formula, symmetry, method, formation energy per atom [eV per atom]
CuMgV2O6, C2221, r²SCAN+U, -2.13